Calculated properties

1. a-In-Ga-O (cation ratio In:Ga = 1:2), In atom (bonded to 6 O; 3.55 Å from the defect) at an O vacancy (charge +2; the missing O was bonded to 2 In and 1 Ga; nearest metals Ga at 2.2 Å, In at 2.5 Å, Ga at 2.5 Å, In at 2.9 Å and In at 3.5 Å): HSE06 on r²SCAN geometries (remark: such values missed their lab check, which had only other elements; a learned potential made the glass) ¹¹⁵In quadrupolar coupling constant C_Q 180 MHz
2. amorphous-phase InGaZnO₄, In atom (bonded to 6 O; 3.78 Å from the defect) at an O vacancy holding one H (charge -1; as H on metal; the missing O was bonded to 2 Ga and 1 Zn; nearest metals Ga at 1.5 Å, Ga at 1.5 Å, Zn at 2.0 Å, Zn at 3.8 Å and In at 3.8 Å): LAK on r²SCAN geometries (remark: such values missed their lab check, which had only other elements; a learned potential made the glass; metals trap two of the electrons, and in HSE06 such forms are almost never as stable as charge +1; the sign means little, as η is near 1) ¹¹⁵In quadrupolar coupling constant C_Q -231 MHz
3. In-Ga-Zn oxide (amorphous, 2:1:3 metal atomic ratio), In atom (bonded to 6 O; 3.55 Å from the defect) at an O vacancy (charge +2; the missing O was bonded to 1 Ga and 3 Zn; nearest metals Zn at 2.2 Å, Ga at 2.2 Å, Zn at 2.2 Å, Zn at 2.6 Å and Ga at 3.2 Å): r2SCAN (remark: such values missed their lab check, which had only other elements; a learned potential made the glass; includes a lasting rearrangement of the glass) ¹¹⁵In quadrupolar coupling constant C_Q 196 MHz, quadrupolar asymmetry 0.66
4. In-Ga-Zn oxide (amorphous, 3:1:1 metal atomic ratio), In atom (bonded to 6 O at 2.12 to 2.34 Å), sample 5, generated by quenching, no defect introduced: r²SCAN with semicore states (remark: such values missed their lab check, which had only other elements; a learned potential made the glass) ¹¹⁵In quadrupolar coupling constant C_Q -106 MHz
5. amorphous In-Ga-Zn oxide (In:Ga:Zn = 10:1:1), In atom (bonded to 5 O; 3.83 Å from the defect) at interstitial H (charge -1; as H on metal; nearest metals Ga at 1.6 Å, In at 2.9 Å, In at 3.1 Å, Zn at 3.2 Å and In at 3.3 Å): HSE06 on r²SCAN geometries (remark: such values missed their lab check, which had only other elements; a learned potential made the glass; the structure isn't a minimum in HSE06; usually not the lowest form at this charge; the sign means little, as η is near 1) ¹¹⁵In quadrupolar coupling constant C_Q -95 MHz
6. In-Ga-Zn oxide (amorphous, 1:3:2 metal atomic ratio), In atom (bonded to 5 O; to 6 O without the defect; 3.57 Å from the defect) at an O vacancy (charge +2; the missing O was bonded to 3 Ga; nearest metals Ga at 1.9 Å, Ga at 2.1 Å, Ga at 2.4 Å, Ga at 3.3 Å and Ga at 3.3 Å): r2SCAN (remark: such values missed their lab check, which had only other elements; a learned potential made the glass; includes a lasting rearrangement of the glass) ¹¹⁵In quadrupolar coupling constant C_Q -284 MHz, quadrupolar asymmetry 0.65
7. a-In-Zn-O (cation ratio In:Zn = 5:1), In atom (bonded to 5 O; 2.58 Å from the defect) at interstitial H (charge +1; as a hydroxyl; nearest metals In at 2.6 Å, In at 2.8 Å, In at 2.9 Å, In at 2.9 Å and In at 3.1 Å): r2SCAN (remark: such values missed their lab check, which had only other elements; a learned potential made the glass) ¹¹⁵In quadrupolar coupling constant C_Q 359 MHz, quadrupolar asymmetry 0.29
8. a-In-Ga-O (cation ratio In:Ga = 2:1), In atom (bonded to 5 O and 1 H; to 5 O without the defect; 1.88 Å from the defect) at an O vacancy holding two H (charge 0; as two H on metals; the missing O was bonded to 1 In and 2 Ga; nearest metals Ga at 2.0 Å, Ga at 2.1 Å, In at 2.4 Å, In at 2.9 Å and Ga at 3.6 Å): HSE06 on r²SCAN geometries (remark: such values missed their lab check, which had only other elements; a learned potential made the glass; the sign means little, as η is near 1) ¹¹⁵In quadrupolar coupling constant C_Q 206 MHz
9. a-In-Zn-O (cation ratio In:Zn = 1:1), In atom (with a share of the trapped electrons; neighbours O at 2.13, 2.17, 2.19 and 2.45 Å; nearest metal Zn at 2.73 Å; 1.84 Å from the defect) at an O vacancy (charge 0; the missing O was bonded to 2 In and 2 Zn; nearest metals Zn at 1.7 Å, In at 1.8 Å, In at 2.1 Å, Zn at 2.3 Å and Zn at 3.0 Å): HSE06 on r²SCAN geometries (remark: such values missed their lab check, which had only other elements; a learned potential made the glass) ¹¹⁵In quadrupolar coupling constant C_Q -290 MHz, quadrupolar asymmetry 0.32
10. amorphous-phase In₂O₃, In atom (bonded to 5 O; 3.72 Å from the defect) at interstitial H (charge +1; as a hydroxyl; nearest metals In at 2.5 Å, In at 2.6 Å, In at 2.7 Å, In at 2.8 Å and In at 2.9 Å): HSE06 on r²SCAN geometries (remark: such values missed their lab check, which had only other elements; a learned potential made the glass) ¹¹⁵In quadrupolar coupling constant C_Q 232 MHz
11. a-In-Ga-O (cation ratio In:Ga = 1:1), In atom (bonded to 5 O; 2.44 Å from the defect) at an O vacancy with one H 3.7 Å away (charge -1; as H on metal; the missing O was bonded to 1 In and 2 Ga; the metals nearest to the vacant site are In at 1.5 Å, In at 2.0 Å, In at 2.4 Å, In at 3.3 Å and Ga at 3.3 Å): LAK on r²SCAN geometries (remark: such values missed their lab check, which had only other elements; a learned potential made the glass; it may ionize in a larger cell; metals trap two of the electrons, and in HSE06 such forms are almost never as stable as charge +1) ¹¹⁵In quadrupolar coupling constant C_Q 363 MHz
12. In-Ga-Zn oxide (amorphous, 5:1:6 metal atomic ratio), In atom (bonded to 5 O; 3.31 Å from the defect) at an O vacancy holding two H (charge 0; as two H on metals; the missing O was bonded to 1 In and 2 Zn; nearest metals Zn at 1.9 Å, In at 2.1 Å, Zn at 2.1 Å, Zn at 2.8 Å and Zn at 3.0 Å): HSE06 on r²SCAN geometries (remark: such values missed their lab check, which had only other elements; a learned potential made the glass; includes a lasting rearrangement of the glass) ¹¹⁵In quadrupolar coupling constant C_Q 106 MHz
13. a-In-Zn-O (cation ratio In:Zn = 2:1), In atom (bonded to 5 O at 2.12 to 2.15 Å), sample 5, generated by quenching, no defect introduced: r²SCAN with semicore states (remark: such values missed their lab check, which had only other elements; a learned potential made the glass) ¹¹⁵In quadrupolar coupling constant C_Q 158 MHz
14. a-In-Ga-O (cation ratio In:Ga = 3:1), In atom (bonded to 5 O at 2.02 to 2.32 Å), sample 6, generated by quenching, no defect introduced: r²SCAN with semicore states (remark: such values missed their lab check, which had only other elements; a learned potential made the glass) ¹¹⁵In quadrupolar coupling constant C_Q 282 MHz
15. In-Ga-Zn oxide (amorphous, 1:2:1 metal atomic ratio), In atom (bonded to 6 O at 2.10 to 2.32 Å), sample 5, generated by quenching, no defect introduced: LAK on r²SCAN geometries (remark: such values missed their lab check, which had only other elements; a learned potential made the glass) ¹¹⁵In quadrupolar coupling constant C_Q 228 MHz
16. amorphous In-Ga-Zn oxide (In:Ga:Zn = 2:3:1), In atom (bonded to 5 O at 2.06 to 2.19 Å), defect-free, quenched sample 3: r²SCAN with semicore states (remark: such values missed their lab check, which had only other elements; a learned potential made the glass) ¹¹⁵In quadrupolar coupling constant C_Q -209 MHz
17. a-In-Zn-O (cation ratio In:Zn = 1:5), In atom (with a share of the trapped electrons; neighbours O at 2.13, 2.20, 2.24, 2.39 and 2.42 Å; nearest metal Zn at 2.60 Å; 3.0 Å from the defect) at interstitial H (charge -1; as a hydroxyl; nearest metals Zn at 2.5 Å, Zn at 2.5 Å, Zn at 2.6 Å, Zn at 2.7 Å and In at 2.9 Å): HSE06 on r²SCAN geometries (remark: such values missed their lab check, which had only other elements; a learned potential made the glass; it may ionize in a larger cell; metals trap two of the electrons, and in HSE06 such forms are almost never as stable as charge +1; includes a lasting rearrangement of the glass) ¹¹⁵In quadrupolar coupling constant C_Q -248 MHz, quadrupolar asymmetry 0.36
18. amorphous In-Zn oxide (In:Zn = 1:2), In atom (bonded to 4 O; to 5 O without the defect; 2.64 Å from the defect) at an O vacancy (charge +2; the missing O was bonded to 2 In and 2 Zn; nearest metals Zn at 2.2 Å, In at 2.5 Å, Zn at 2.6 Å, In at 2.6 Å and Zn at 3.3 Å): LAK on r²SCAN geometries (remark: such values missed their lab check, which had only other elements; a learned potential made the glass) ¹¹⁵In quadrupolar coupling constant C_Q 163 MHz
19. amorphous In-Ga-Zn oxide (In:Ga:Zn = 3:2:1), In atom (bonded to 5 O and 1 H; to 6 O without the defect; 2.31 Å from the defect) at an O vacancy holding one H (charge +1; as H on metal; the missing O was bonded to 4 In; nearest metals In at 2.0 Å, In at 2.2 Å, In at 2.2 Å, In at 2.3 Å and Ga at 3.3 Å): HSE06 on r²SCAN geometries (remark: such values missed their lab check, which had only other elements; a learned potential made the glass) ¹¹⁵In quadrupolar coupling constant C_Q -209 MHz
20. a-In-Ga-O (cation ratio In:Ga = 1:5), In atom (bonded to 4 O at 2.01 to 2.07 Å), sample 7, generated by quenching, no defect introduced: r²SCAN with semicore states (remark: such values missed their lab check, which had only other elements; a learned potential made the glass; the sign means little, as η is near 1) ¹¹⁵In quadrupolar coupling constant C_Q -337 MHz
21. amorphous In-Ga-Zn oxide (In:Ga:Zn = 4:1:1), In atom (bonded to 6 O at 2.07 to 2.48 Å), defect-free, quenched sample 7: r²SCAN with semicore states (remark: such values missed their lab check, which had only other elements; a learned potential made the glass) ¹¹⁵In quadrupolar coupling constant C_Q -272 MHz
22. amorphous In-Ga-Zn oxide (In:Ga:Zn = 1:4:1), In atom (bonded to 5 O; 2.59 Å from the defect) at interstitial H (charge +1; as a hydroxyl; nearest metals Ga at 2.4 Å, Ga at 2.6 Å, In at 2.6 Å, Zn at 2.8 Å and In at 3.3 Å): r2SCAN (remark: such values missed their lab check, which had only other elements; a learned potential made the glass; includes a lasting rearrangement of the glass) ¹¹⁵In quadrupolar coupling constant C_Q 244 MHz, quadrupolar asymmetry 0.24
23. In-Ga-Zn oxide (amorphous, 5:1:3 metal atomic ratio), In atom (bonded to 5 O at 2.04 to 2.26 Å), sample 5, generated by quenching, no defect introduced: LAK on r²SCAN geometries (remark: such values missed their lab check, which had only other elements; a learned potential made the glass) ¹¹⁵In quadrupolar coupling constant C_Q 336 MHz